Simulation summary

RPBE on r²SCAN geometries run on F/TiN(100) at a coverage of 5.6 atoms/nm² on the initially bare surface, recoil ejection of F from the surface, outward normal impulse on an outermost fluorine atom bound to 1 surface titanium atom, 0.71 nm² simulation cell at 0 K (remark: not checked against measurements) finished: ΔE for removal of neutral F to infinity (all atoms frozen) = 5.67 eV
harmonic transition-state theory on r²SCAN+rVV10//rev-vdW-DF2 run on surface step CH3NCH2O* + O* → CH3NCHO* + OH* on the (111) face of copper (remark: the same calculation in rev-vdW-DF2 missed its lab check on barriers) finished: log10 of the forward reaction rate per site in s⁻¹ at unit coverages and 200 °C = 5.2, log10 of the forward reaction rate per site in s⁻¹ at unit coverages and 300 °C = 6.7, log10 of the forward reaction rate per site in s⁻¹ at unit coverages and 400 °C = 7.7, log10 of the site-normalized backward rate constant in s⁻¹ at unit coverages, 300 °C = -5.8
LAK on r²SCAN geometries run on In-Ga-Zn oxide (amorphous, 5:1:6 metal atomic ratio), Zn atom (neighbours O at 1.98, 2.00, 2.02 and 2.07 Å; nearest metal Zn at 2.71 Å; 1.96 Å from the defect) at an O vacancy (charge +1; the missing O was bonded to 1 In, 1 Ga and 2 Zn; nearest metals Ga at 1.9 Å, In at 2.0 Å, Zn at 2.0 Å, Zn at 2.8 Å and Zn at 2.9 Å) (remark: a learned potential made the glass; it may ionize in a larger cell; this form is never the stable one in HSE06) finished: s-projected atomic spin population (PAW sphere) = 0.006 electrons, atomic p spin population (PAW sphere) = 0.008 electrons, spin-up minus spin-down d occupation in the atom's PAW sphere = 0.011 electrons
RPBE-D3//r²SCAN+rVV10 run on CO2 adsorbed on the fluorinated α-Al2O3(0001) surface with a bridging F density of 15.3 nm⁻², molecularly adsorbed at 0.73 per nm² (remark: not checked against measurements) finished: E_ad (negative values indicate attraction to the surface) = -0.16 eV
HSE06 on r²SCAN geometries run on amorphous InGaZnO4, O atom (bonded to 2 In and 2 Zn at 1.97 to 2.19 Å), defect-free, quenched sample 1 (remark: such values missed their lab check; a learned potential made the glass) finished: ¹⁷O quadrupole coupling C_Q (eQV_zz/h) = -3.06 MHz
r²SCAN+rVV10 run on a 3-atom Co cluster on Ru(0001), with a quarter layer of O in hcp hollows (2×2), lowest heaped or upright form (remark: the slab's magnetism may be an artefact) finished: minimum Co–Co distance within the cluster = 2.26 Å, distance to the nearest surface O atom = 1.97 Å, q_B(cluster) = 0.76 e, total Hirshfeld spin moment of the cluster = 6.5 Bohr magnetons, cluster/support interaction energy with the isolated cluster kept at its adsorbed geometry (positive for attraction) = 5.90 eV
HSE06 run on Si_i point defect near the SiO2-on-Si3N4 interface, 6.6 Å into the amorphous Si3N4 from interface 2, bonded to 4 N at charge +4, bonded to 1 H + 2 N + 1 Si at charge -2, Fermi level at the VBM of amorphous Si3N4, against Si (remark: one site in one model; the defect moves or rebonds away from this site; not converged with the cell's size; not checked against measurements) finished: E_f (q = +3) = -4.23 eV, E_f (q = +2) = -3.64 eV
HSE06 run on hexagonal La2O3 in P-3m1, no. 164, missing O atom, O site with La coordination number 6 and average bond distance 2.73 Å, supercell moment 1 μB for charge +1, 0 μB for charge 0 finished: generalised configuration coordinate offset ΔQ between the +1 and 0 charge states = 2.12 amu^½ Å, maximum ionic displacement between the +1 and 0 charge states = 0.08 Å
r²SCAN+rVV10 run on wurtzite Zn0.67Mg0.33O with S on 4.17% of the anion sites, stress-free, one quasi-random Zn32Mg16O46S2 cell (remark: not checked against measurements) finished: open-circuit LA velocity along c, v_L^D = 6.79 km s⁻¹
rev-vdW-DF2 run on CHOH on tetragonal WSi2(112) with Si termination (remark: the surface itself rearranges) finished: sum of net atomic Bader charges over the adsorbate = -1.07 e, work function shift on adsorption at 1 adsorbate per 1.24 nm² = 0.03 eV, upper end of the adsorbate's harmonic vibrational spectrum = 3436 cm-1
r²SCAN+rVV10 run on Hf0.5Zr0.5O2 in space group Pca2₁ (No. 29), single-domain (111) epitaxial film at -3% in-plane biaxial strain, single Hf16Zr16O64 SQS, 1 ∥ long axis, 3 ∥ polarization defined relative to the fluorite phase finished: e33^clamped-ion = 0.65 C m⁻², e33, ionic part = -3.00 C m⁻², elastic constant C33 without internal-strain relaxation = 472 GPa
HSE06 (partly with r²SCAN force constants) + T-matrix and Boltzmann transport run on monoclinic ZrO2 in P21/c, N on O's site, threefold O site, charge -1, no free-carrier scattering, averaged over directions (remark: the same calculation in r2SCAN missed its lab check on dopants that give free carriers; the defect's scattering is probably a little low; the host's anharmonic force constants fit less well than usual) finished: lattice thermal conductivity (LTC) with 1 × 10^17 defects/cm^3 at room temperature = 11.1 W/m-K, lattice thermal conductivity at room temperature for a defect concentration of 1 × 10¹⁸ cm⁻³ = 11.1 W/m-K, phonon contribution to the thermal conductivity at room temperature with 1 × 10¹⁹ defects per cm³ = 11.1 W/m-K, κ_L at room temperature with 1 × 10²⁰ defects/cm³ = 10.8 W/m-K, κ_L at room temperature with 1 × 10²¹ defects/cm³ = 9.33 W/m-K
HSE06 run on wurtzite OZn, Hf at the Zn position, charge-state-specific ground-state geometry (remark: not checked against measurements) finished: relaxation volume in charge state +2 with the Fermi level at the valence band maximum = 12.3 Å3, ΔV_rel (q = +2, E_F = E_C) = 17.5 Å3, biaxial strain coefficient of the formation energy ((001) plane, tensile strain positive) in charge state +2, Fermi energy at the valence-band maximum = -186 meV/%, linear coefficient of E_f(ε) for uniaxial stress in the [100] direction, ε > 0 in tension, charge state +2, ε_F at the VBM = -52 meV/%
r²SCAN + Boltzmann transport with a constant relaxation time run on β-Cu3Ti, r2SCAN cell and atomic positions, with b > c > a (remark: this method missed its lab check on Hall coefficients for a constant mean free path; the mean Hall coefficient's sign depends on the scattering that is assumed; so anisotropic that a polycrystal's value can lie far from the mean) finished: 295 K ordinary Hall coeff. (low field, B along a, − for electrons, + for holes) = -1.42 ×10⁻¹⁰ m³/C, ordinary R_H at 295 K (H ∥ b, low-field limit, negative if electron-like) = -0.367 ×10⁻¹⁰ m³/C, low-field ordinary Hall coeff. (295 K, B ∥ c, n-type negative) = -0.378 ×10⁻¹⁰ m³/C, orientationally averaged weak-field ordinary Hall coefficient at 295 K = -0.722 ×10⁻¹⁰ m³/C
B2GP-PLYP-D3(BJ)//ωB97X-D3(BJ) run on gas-phase dissociative ionization e⁻ + HfEtCl2 → HfCl2⁺ + C2H5 + 2 e⁻ (remark: not checked against measurements) finished: reaction threshold energy from thermochemistry at 0 K = 10.37 eV
r²SCAN run on 4H-CSi, Al-B pair (Al_Si–B_Si), 4H polytype, charge 0, Cs symmetry, local vibrational mode: the highest of 3, mostly of atoms other than the defect's B, in a phonon gap (remark: the structure may be metastable in r2SCAN) finished: kinetic energy fraction of the mode localized on a C neighbor at 1.66 Å from the defect B = 0.37, kinetic energy fraction of the mode localized on a C neighbor at 1.68 Å from the defect B = 0.16, mode kinetic energy fraction on the defect B = 0.09, kinetic energy fraction of the mode localized on a C neighbor at 1.61 Å from the defect B = 0.06